At the PBEsol level, trigonal CdTiN<sub>2</sub> [P3m1] (at the lattice parameters of ZnTiN<sub>2</sub>) shows a hole mass (harmonic mean over directions) of 0.411 m_e.

According to MS-PBEl, monoclinic C<sub>4</sub>H<sub>7</sub>I<sub>2</sub>NS<sub>2</sub> [Cc] (under an applied pressure of 2.5 GPa) (remark: doubtful) has a hole mass (harmonic mean over directions) of 2.400 m_e.

According to TASK, tetragonal urea (CH<sub>4</sub>N<sub>2</sub>O) has a hole mass (harmonic mean over directions) of 5.605 m_e.

According to r2SCAN, Ga4AlBN6 [R3] has a hole mass (harmonic mean over directions) of 0.697 m_e, a shear modulus (Hill average) of 131.7 GPa, a Young's modulus (Hill average) of 328.3 GPa, an elastic constant C11 of 406.9 GPa and an elastic constant C12 of 141.3 GPa.

At the TPSS level, trigonal TiGe<sub>2</sub>O<sub>6</sub> [P-31m] shows a hole mass (harmonic mean over directions) of 1.002 m_e.

At the r2SCAN level, rhombohedral HgCdS<sub>2</sub> [R3m] shows a hole mass (harmonic mean over directions) of 0.178 m_e.

According to SCAN+rVV10, tetragonal manganese dicyanamide [P4<sub>2</sub>/mnm] (remark: not the ground state; doubtful) has a hole mass (harmonic mean over directions) of 5.921 m_e.

At the r2SCAN level, SrPb4Se4S [Immm] shows a hole mass (harmonic mean over directions) of 0.201 m_e.

At the r2SCAN level, monoclinic Na<sub>2</sub>AlScTe<sub>4</sub> [P2/m] (remark: doubtful: the gap is so narrow that the bands may be inverted) shows a hole mass (harmonic mean over directions) of 0.304 m_e.

According to r2SCAN+D3(BJ), CsScH2P2O8 [P2_1/c] (+3% uniaxial strain parallel to [100]) has a hole mass (harmonic mean over directions) of 3.349 m_e, an energy relative to the unstrained cell of 3.191 meV/atom and a uniaxial stress, positive in tension of 2.727 GPa.

At the PBEsol level, monoclinic CuAgSiSSe<sub>2</sub> [P2<sub>1</sub>] shows a hole mass (harmonic mean over directions) of 0.752 m_e and a median energy of the optical transitions of 3.953 eV.

According to r2SCAN+rVV10, trigonal InGeS<sub>3</sub> [P-31m] has a hole mass (harmonic mean over directions) of 1.227 m_e.

At the optPBE-vdW level, monoclinic C<sub>2</sub>P<sub>4</sub>O<sub>4</sub>Se<sub>3</sub> [C2/c] (remark: doubtful) shows a hole mass (harmonic mean over directions) of 1.038 m_e.

At the LAK level, tetragonal Ba<sub>3</sub>Lu<sub>2</sub>O<sub>6</sub> [I4/mmm] (remark: doubtful: the cell isn't fully relaxed) shows a hole mass (harmonic mean over directions) of 1.737 m_e.

At the mBEEF level, TlIBr6 [R-3m] (remark: doubtful) shows a hole mass (harmonic mean over directions) of 1.965 m_e.

According to rVV10, monoclinic C<sub>4</sub>MnNS<sub>5</sub> [C2/c] (under an applied pressure of 2 GPa) has a hole mass (harmonic mean over directions) of 1.190 m_e.

At the r2SCAN level, wolframite-type InVO4 [P2/c] (+2% biaxial strain in the (100) plane, other dimensions held) shows a hole mass (harmonic mean over directions) of 1.300 m_e, an energy relative to the unstrained cell of 9.778 meV/atom and a mean in-plane stress, positive in tension of 7.325 GPa.

According to r2SCAN, monoclinic BeCdHgTe<sub>3</sub> [Cm] has a hole mass (harmonic mean over directions) of 0.211 m_e, a shear modulus (Hill average) of 19.54 GPa, a Young's modulus (Hill average) of 51.26 GPa, a Poisson's ratio (Hill average) of 0.312 and a longitudinal speed of sound in a polycrystal of 3.345 km/s.

According to r2SCAN, cubic V<sub>2</sub>Si<sub>2</sub>O<sub>7</sub> [Fd-3m] has a hole mass (harmonic mean over directions) of 2.868 m_e and a largest spin moment on one atom of 1.913 μB.

According to r2SCAN+rVV10+SOC, monoclinic C<sub>3</sub>HClTe<sub>3</sub> [P2<sub>1</sub>/c] (under an applied pressure of 2 GPa) has a hole mass (harmonic mean over directions) of 1.200 m_e.

At the r2SCAN level, monoclinic Ti<sub>2</sub>P<sub>2</sub>O<sub>9</sub> [P2<sub>1</sub>/c] (-0.8% strain applied along the [010] axis) (remark: doubtful) shows a hole mass (harmonic mean over directions) of 5.298 m_e.

According to PBEsol, ThTlAuSe3 [Cmcm] has a hole mass (harmonic mean over directions) of 0.542 m_e and a median energy of the optical transitions of 3.768 eV.

According to PBEsol, trigonal Sr<sub>3</sub>MgFe<sub>2</sub>O<sub>9</sub> [P-3m1] has a hole mass (harmonic mean over directions) of 1.193 m_e and a largest spin moment on one atom of 2.231 μB.

At the r2SCAN level, Mg6SSeTe4 [P3m1] shows a hole mass (harmonic mean over directions) of 0.612 m_e.